fcc Co(311) surface, 13.8 Å thick by PET-OMat-S (machine-learned potential) => surface formation energy 2.60 J m⁻²; vs measured: Co (Fm-3m): mean surface energy 1.95 J/m² (solid-vapour, near melting point)
tetragonal GeO2(001) surface, 4.3 Å thick by r²SCAN => surface formation energy 2.55 J m⁻²
InAlAsSb (P3m1), (11-20) surface, 8.6 Å film by LDA (remark: doubtful: it includes the strain energy of another functional's geometry) => surface formation energy 0.62 J m⁻²
KBiS2 (R-3m), (11-20) surface, 12.3 Å film by SevenNet-l3i5+D3(BJ) (machine-learned potential) => surface formation energy 0.50 J m⁻²
MoGeSi(110) surface (I4mm), 4.6 Å thick by LDA => surface formation energy 2.18 J m⁻²
hexagonal Rb3Sb(0001) surface, 11.1 Å thick by revPBE+D3(BJ) (remark: doubtful: it includes the strain energy of another functional's geometry) => surface formation energy 0.26 J m⁻²
Ti2CoCu(010) surface (P21/m), 7.5 Å thick by LDA => surface formation energy 2.42 J m⁻²
CrB-type CaSi (Cmcm), (001) surface, 13.5 Å film by rVV10 (remark: doubtful: it includes the strain energy of another functional's geometry) => surface formation energy 0.84 J m⁻²
Cu3Au-type MnNi3(111) surface, 4.0 Å thick by MACE-MPA-0 (machine-learned potential) => surface formation energy 1.71 J m⁻²
FeB-type HfSi(001) surface (Pnma), 13.0 Å thick by GGA-PBEsol => surface formation energy 2.60 J m⁻²
MgZn5O6(100) surface (C2), 4.8 Å thick by MACE-MPA-0 (machine-learned potential) => surface formation energy 0.99 J m⁻²
TiNbSi4(010) surface (P21/m), 7.1 Å thick by GGA-PBEsol => surface formation energy 1.69 J m⁻²
Ru4Cu3Al3(100) surface (C2/m), 21.8 Å thick by GGA-PBEsol => surface formation energy 1.54 J m⁻²
PtCuSn2 (P-3m1), (10-10) surface, 10.6 Å film by RPBE (remark: doubtful: it includes the strain energy of another functional's geometry) => surface formation energy 0.75 J m⁻²
Ba2BiTaO6(010) surface (C2/m), 12.2 Å thick by MACE-MPA-0 (machine-learned potential) => surface formation energy 0.63 J m⁻²
RuAl2(110) surface (I4/mmm), 17.7 Å thick by SCAN (remark: doubtful: it includes the strain energy of another functional's geometry) => surface formation energy 2.05 J m⁻²